DFT results

DFT-PBEsol gives the (010) surface of Sr2N2Cl (C2/c) (4.1 Å film) a density of states within about 0.2 eV of the Fermi energy of 0.512 states/eV per atom.

DFT (r2SCAN) predicts that monoclinic VWRh4 (P2/m) has a density of states within about 0.4 eV of the Fermi energy of 0.876 states/eV per atom and a mixing energy relative to WRh2 and VRh2 in the I4/mmm structure of 0.211 meV per atom.

PET-OMat-S+D3(BJ) (machine-learned potential) predicts that tetragonal YScVAsO8 (I-4m2) has a bulk modulus K of 138 GPa.

DFT (r2SCAN) predicts that Ca substituting for Y (site 1 of 2) in Y3C (Immm) (1 in 27) has a density of states within about 0.4 eV of the Fermi energy of 1.002 states/eV per atom.

r2SCAN+rVV10 predicts that a neutral In-on-Zn antisite defect (InZn) in cubic ZrCoZnIn (F-43m) (supercell size: 32 atoms, reference: pure elements) has a defect formation enthalpy ΔHf of 0.99 eV.

PBEsol+DMFT predicts that Cu substituting for Ge in HfGeO4 (I41/a) (1 in 4) has a maximum long-time d-shell magnetic moment in the paramagnetic phase of 0.324 μB and a max. d-shell μ_inst of 0.937 μB.

DFT-PBEsol predicts that a neutral vacancy on the Ac sublattice (VAc) in a sheet of AcPtI (24-atom host supercell) (remark: doubtful) has a total magnetization of the cell of 0.328 μB and a maximum local spin moment of 0.040 μB.

DFT-PBEsol gives monoclinic ordered Hf1.5Ti0.5N2Se (Cm) a volume per atom of 14.2 Å3/atom.

hybrid DFT (HSE06) gives tetragonal Ca2MgPt7P3 (I-4m2) a density of states within about 0.4 eV of the Fermi energy of 0.239 states/eV per atom.

DFT-PBEsol gives hexagonal Zr6Co3RuSn6 (P-6) a formation enthalpy of -0.50 eV/atom.

BEEF-vdW predicts that CrIr2Rh (P4/mmm) has a density of states within about 0.4 eV of the Fermi energy of 0.856 states/eV per atom, a spin polarisation near the Fermi level of 36.81 % and a maximum local spin moment of 1.813 μB.

PBEsol+SOC predicts that an Ag dopant on a Sc site (AgSc) in wolframite-type ScTaO4 (x_Ag = 25%) has a total magnetization of the cell of 1.984 μB, a maximum local spin moment of 0.721 μB and a maximum magnitude of the site-projected orbital moment of 0.115 μB.

SCAN+rVV10 predicts that trigonal MnMo5Ru2C4N4 (P3m1) (near configuration) (remark: doubtful: it includes the strain energy of another functional's geometry) has an E_int of the pair (< 0 for attraction) of -0.590 eV.

HSE12s predicts that rhombohedral YZr2Cu9 (R-3m) has a density of states within about 0.4 eV of the Fermi energy of 0.538 states/eV per atom.

N12 predicts that a (11-20)-oriented slab of IrRhNi2Al4 (≈8-Å-thick layer, film plane {110} in the underlying cubic frame, outermost Al exchanged for Co) has a density of states within about 0.2 eV of the Fermi energy of 1.255 states/eV per atom, a spin polarisation near the Fermi level of -67.43 % and a maximum local spin moment of 1.620 μB.

PBE0 predicts that a Sn dopant on a Ta site (SnTa) (site 2 of 2) in monoclinic LaLuTa2O8 (P2) (1 out of 4) has a calculated maximum bandgap in the neighbourhood of the Fermi energy of 4.540 eV, a calculated energy separation between the highest filled and lowest empty states of 0.987 eV, a total magnetization of the cell of 1 μB and a maximum local spin moment of 0.363 μB.

EAM (force field) predicts that orthorhombic TiPdAu2 (Pmmn) has a bulk modulus K of 148 GPa.

hybrid DFT (HSE06) gives the tetragonal LaScRhSi2(100) surface (I-4m2) (film 6.2 angstroms in thickness) (remark: doubtful: it includes the strain energy of another functional's geometry) a surface energy of 1.68 J m-2.

DFT (r2SCAN) predicts that Cd4SeSTe2 (I-4) has a hole effective mass mh* harmonically averaged over directions of 0.257 m_e, a GH of 15.16 GPa, an E_VRH of 41.13 GPa, a mixing energy relative to Cd2SeTe and Cd2STe in the I-42d structure of 0.837 meV per atom, a Voigt-Reuss-Hill Poisson ratio ν_VRH of 0.357 and a longitudinal sound speed in the polycrystalline material of 3.525 km s⁻¹.

DFT (r2SCAN) predicts that the tetragonal Nb4VMn5(110) surface (P4/mmm) (film 4.2 angstroms in thickness) (remark: doubtful) has a calculated bandgap energy of 0.00 eV.

PBEsol+DMFT gives monoclinic Ca2Co3O8 (C2/m) a maximum long-time d-shell magnetic moment in the paramagnetic phase of 0.988 μB and a max. d-shell μ_inst of 1.565 μB.

HSE12 predicts that the monoclinic Zr2Ta3Ge4(010) surface (P2_1/c) (film 13.9 angstroms in thickness) has a density of states within about 0.2 eV of the Fermi energy of 0.268 states/eV per atom.

hybrid DFT (HSE06) predicts that a neutral H interstitial in La2Pt4AuSn3 (P-4m2) (30-atom cell, from the pure elements) (remark: doubtful: it includes the strain energy of another functional's geometry) has a defect formation enthalpy ΔHf of 0.05 eV.

DFT (r2SCAN) predicts that a Cr dopant on a Si site (CrSi) in C54 TiSi2 (Fddd) (1 out of 24) has a ΔE_sub of 1.91 eV.